Q: What does r2SCAN give for orthorhombic CoHf$_{2}$Zr [Cmcm, #63]?
A: The principal EFG component V$_{zz}$ at the Hf site is -4.91 ×10²¹ V/m², the η$_{Q}$(Hf) is 0.35, the Hf quadrupolar coupling magnitude is 400 MHz, the max. NQR freq. (Hf) is 84.7 MHz, the principal EFG component V$_{zz}$ at the Zr site is 4.37 ×10²¹ V/m² and the η$_{Q}$(Zr) is 0.11.

Task: estimate the r2SCAN result for hexagonal MgPPd [P$\bar{6}$2m, #189].
Answer: ħω_p (intraband, unscreened) 3.78 eV, lowest of the three principal unscreened plasma energies 3.26 eV, lowest-energy plasmon 1.84 eV, width of the transparency window above the plasmon 0.00 eV, solar energy absorption of an opaque layer 49 % and luminous transmittance T$_{lum}$ for a 10 nm thin film 51 %

Q: What does r²SCAN shifted to the HSE06 gap give for monoclinic Ni$_{2}$RaS$_{4}$ [P2$_{1}$/m, #11]?
A: The calculated excess of the optical onset over the energy gap is 0.17 eV, the direct absorption onset at α = 10 μm⁻¹ is 2.30 eV, the α at 589 nm (direct transitions only) is 0.00 per μm and the photovoltaic efficiency limit of a 0.5 μm film from direct optical transitions is 17.2 %.

Task: estimate the r²SCAN+U result for trigonal BiCoO$_{6}$Rh [P312, #149].
Answer: bulk modulus 122 GPa

Q: What does r2SCAN give for Sc3InS [Pm-3m]?
A: The single-crystal elastic constant C11 is 205 GPa, the single-crystal elastic constant C12 is 19.7 GPa and the single-crystal elastic constant C44 is 34.4 GPa.

Task: estimate the r2SCAN result for orthorhombic Al$_{3}$HfIr$_{2}$NiTi$_{2}$ [Amm2, #38].
Answer: mean net atomic charge of Hf from Bader analysis 1.60 e, mean net atomic charge of Ti from Bader analysis 1.47 e, mean net atomic charge of Ni from Bader analysis -3.09 e, mean net atomic charge of Ir from Bader analysis -2.97 e and mean net atomic charge of Al from Bader analysis 1.50 e

Task: estimate the r2SCAN result for monoclinic B$_{2}$Co$_{2}$Nd [P2$_{1}$/c, #14].
Answer: ħω_p (intraband, unscreened) 2.12 eV, lowest of the three principal unscreened plasma energies 1.41 eV, lowest-energy plasmon 15.15 eV, −Re(ε)/Im(ε) at a wavelength of 633 nm 0.08, solar energy absorption of an opaque layer 45 % and luminous transmittance T$_{lum}$ for a 10 nm thin film 26 %

Q: What does r2SCAN give for monoclinic AuIn$_{3}$Sc$_{6}$ [P2$_{1}$/m, #11]?
A: The Sc 3d projected DOS at the Fermi level (states/eV per Sc atom) is 0.72, the Au 5d projected DOS at the Fermi level (states/eV per Au atom) is 0.060, the In 5s projected DOS at the Fermi level (states/eV per In atom) is 0.014 and the In 5p projected DOS at the Fermi level (states/eV per In atom) is 0.20.

Q: What does r2SCAN give for tetragonal CrPt$_{9}$Ti$_{2}$ [P4/mmm, #123]?
A: The shortest Ti–Pt bond length is 2.70 Å, the d$_{NN}$(Pt–Pt) is 2.75 Å and the shortest Cr–Pt bond length is 2.77 Å.

Task: estimate the r2SCAN result for Sr3CaPa2N6 [C2/m].
Answer: mean net atomic charge of Sr from Bader analysis 1.43 e, mean net atomic charge of Ca from Bader analysis 1.46 e, mean net atomic charge of Pa from Bader analysis 2.48 e and mean net atomic charge of N from Bader analysis -1.79 e

Q: What does r2SCAN give for tetragonal NScTi$_{2}$Zn [P4/mmm, #123]?
A: The total magnetic moment per atom is 0.0 μB/atom.

Q: What does r²SCAN+rVV10 give for monoclinic KLiPbS$_{2}$ [C2/m, #12]?
A: The mean atomic volume is 26 A^3/atom.

Task: estimate the r2SCAN result for Sr3InGaSi2 [Imm2].
Answer: bulk modulus 45 GPa

Task: estimate the r2SCAN result for tetragonal La$_{2}$PdPt$_{4}$Sn$_{3}$ [P$\bar{4}$m2, #115].
Answer: DOS at the Fermi level (SOC included) 0.60 per eV per atom

Task: estimate the r²SCAN shifted to the HSE06 gap+SOC result for monoclinic Br$_{4}$CsMgTl [P2$_{1}$/m, #11].
Answer: long-wavelength refractive index 1.85, high-frequency dielectric constant ε$_{∞}$ 3.44, real refractive index (589 nm) 1.91, zero-frequency electronic birefringence Δn(0) 0.063, birefringence at a wavelength of 589 nm 0.073 and Abbe number (ν$_{d}$) 22

Task: estimate the r2SCAN result for tetragonal BaRhZn [P4/nmm, #129].
Answer: principal EFG component V$_{zz}$ at the Ba site -0.39 ×10²¹ V/m², η$_{Q}$(Ba) 0.00, Ba quadrupolar coupling magnitude 2.21 MHz, max. NQR freq. (Ba) 1.11 MHz, principal EFG component V$_{zz}$ at the Rh site 7.34 ×10²¹ V/m² and η$_{Q}$(Rh) 0.00

Task: estimate the r2SCAN result for tetragonal SiTa$_{3}$ [I$\bar{4}$, #82].
Answer: ħω_p (intraband, unscreened) 1.86 eV, lowest of the three principal unscreened plasma energies 1.61 eV, lowest-energy plasmon 21.31 eV, solar energy absorption of an opaque layer 43 %, luminous transmittance T$_{lum}$ for a 10 nm thin film 20 % and bandwidth of hyperbolic dispersion 0.00 eV

Q: What does r2SCAN give for hexagonal Al$_{3}$Ca$_{3}$CuSi$_{2}$ [P$\bar{6}$2m, #189]?
A: The volume-normalised absorption cross-section of a small spherical particle in water over 400–700 nm is 14 μm²/μm³ and the volume-normalised absorption cross-section of a small spherical particle in water over 700–1350 nm is 3.6 μm²/μm³.

Q: What does r²SCAN+rVV10 give for C11H11N3S2 [P-1]?
A: The energy above the convex hull is 214 meV per atom, the atomization energy per atom is 4.85 eV atom⁻¹ and the ρ is 1.53 g/cm3.

Task: estimate the r2SCAN result for Dy2Co3Si5 [C2/c] (remark: 4f moments left out).
Answer: normalized volume derivative of the magnetic moment, (V/M)(dM/dV) 4.14 and inverse volume compressibility 150 GPa

Q: What does r2SCAN give for orthorhombic Ni$_{2}$Pt$_{3}$Rh [Cmmm, #65]?
A: The size of the spin moment per nickel atom with spin-orbit interaction included is 0.97 Bohr magnetons, the size of the spin moment per rhodium atom with spin-orbit interaction included is 0.89 Bohr magnetons, the size of the spin moment per platinum atom with spin-orbit interaction included is 0.40 Bohr magnetons and the total spin moment M$_{spin}$ with spin–orbit coupling (SOC) is 3.84 μB per formula unit.

Task: estimate the r²SCAN+U+rVV10 result for K4TlMn3Br12 [Im-3m].
Answer: η$_{Q}$(Mn) 0.00, Mn quadrupolar coupling magnitude 19.6 MHz and max. NQR freq. (Mn) 5.89 MHz

Task: estimate the r2SCAN result for orthorhombic InMn$_{2}$Sc$_{6}$ [Immm, #71].
Answer: 3d-projected electron count per Sc site in the occupied bands 1.8, centroid of the occupied Sc 3d PDOS (E$_{F}$ = 0) -1.15 eV, 3d-projected electron count per Mn site in the occupied bands 5.7, centroid of the occupied Mn 3d PDOS (E$_{F}$ = 0) -2.61 eV, 5s-projected electron count per In site in the occupied bands 1.3 and centroid of the occupied In 5s PDOS (E$_{F}$ = 0) -5.83 eV

Q: What does r²SCAN+rVV10 give for Tl6In3Br14 [P3]?
A: The shortest In–Br bond length is 2.51 Å and the shortest Tl–Br bond length is 3.19 Å.

Q: What does r2SCAN give for monoclinic Cu$_{3}$Si$_{2}$Sr$_{2}$ [C2/m, #12]?
A: The density of states at the Fermi level is 0.42 per eV per atom.

Q: What does r2SCAN give for hexagonal Ni$_{5}$Zn [P$\bar{6}$2m, #189]?
A: The ΔH$_{f}$ is 0.0 eV atom⁻¹.

Task: estimate the r2SCAN result for tetragonal AgBaCa [I4mm, #107].
Answer: mean net atomic charge of Ba from Bader analysis 0.86 e, mean net atomic charge of Ca from Bader analysis 0.78 e and mean net atomic charge of Ag from Bader analysis -1.64 e

Q: What does r²SCAN+U+rVV10 give for monoclinic Br$_{12}$MnSn$_{5}$ [C2/m, #12]?
A: The shortest Mn–Br bond length is 2.72 Å and the shortest Sn–Br bond length is 2.97 Å.

Q: What does HSE06 give for monoclinic Hf$_{2}$K$_{2}$S$_{5}$ [C2/c, #15]?
A: The calculated smallest direct band-gap energy E$_{g}$,dir is 3.28 eV, the calculated E$_{g}$ (with SOC) is 3.05 eV and the calculated smallest same-k valence-to-conduction gap with SOC is 3.25 eV.

Q: What does r²SCAN+U give for KFeF4 [Pnma]?
A: The total magnetic moment per atom is 0.0 μB/atom.

Task: estimate the r2SCAN result for orthorhombic Nb$_{5}$RuTi$_{2}$ [Pbam, #55].
Answer: mean atomic volume 17 A^3/atom

Q: What does r2SCAN give for La10In3Te3 [P-62m]?
A: The La 5d projected DOS at the Fermi level (states/eV per La atom) is 0.94, the La 4f projected DOS at the Fermi level (states/eV per La atom) is 0.087, the In 5s projected DOS at the Fermi level (states/eV per In atom) is 0.012, the In 5p projected DOS at the Fermi level (states/eV per In atom) is 0.56, the Te 5s projected DOS at the Fermi level (states/eV per Te atom) is 0.011 and the Te 5p projected DOS at the Fermi level (states/eV per Te atom) is 0.053.